DFT results

Ag [Fm-3m], (001) surface, 6.2 Å film by DFT (PBE) => work function φ 4.33 eV; vs expt.: work function = 4.64 eV (fcc, single crystal, (001) face)
In₂AlGaSe₄, sheet by PET-OMat-S (machine-learned potential) => max. Γ phonon freq. (computed cell) 355.0 cm-1, enthalpy of mixing from the two-dimensional end members InGaSe₂ and InAlSe₂ of the same structure type -3.351 meV/atom
cotunnite SrF₂ (001), 14.8 Å film by PBE0@PBE => theoretical direct band gap 8.774 eV
PtNiGe2 [Pmn21], (100) surface, 5.5 Å film by DFT (PBE) => ⟨dNN⟩ 2.395 Å, z_max − z_min of the slab's atomic positions 3.598 Å, smallest interatomic separation 2.327 Å
ordered Si₀.₅Ge₀.₅ [P3̄m1, trigonal], Ga replacing Si (GaSi), 1 in 18 by DFT (PBE) => substitution energy E_sub 0.20 eV
ordered Zr₀.₅Hf₀.₅O₂ (100) [I4̄m2, tetragonal], 8.1 Å film by DFT (PBE) => VBM depth below vacuum 6.72 eV
FeNiGeSi [P2₁, monoclinic] by DFT (PBE) => smallest interatomic separation 2.309 Å
Sr₂TiNbO₆ [Fm3̄m, cubic] by DFT (PBE) => electronic DOS in a window of about ±0.4 eV centered on the Fermi energy 0.214 states/eV per atom, max. Γ phonon freq. (computed cell) 760.8 cm-1